First-principles data

Crystal & Space group & Case & Theory & Remark & ⁴⁷Ti QCC [MHz] \\
\hline
tetragonal O3SrTi & - & Au_Ti, charge -2, spin 1/2, about C1 symmetry, nucleus: Ti with 6 O at 1.84 to 2.09 Å, 3.92 Å from the atom with the most spin & r²SCAN on HSE06 geometries & not checked against measurements; this charge is never the stable one; some of the distortion may be the host's own & -26.9 \\
rutile TiO2 & P42/mnm & Pd on Ti's site, charge +2, spin 1, about Cs symmetry, nucleus: Ti with 6 O at 1.82 to 2.18 Å, 2.18 Å from the atom with the most spin, mean of 2 alike & r²SCAN on HSE06 geometries & not checked against measurements; a lower, rearranged state exists & -16.7 \\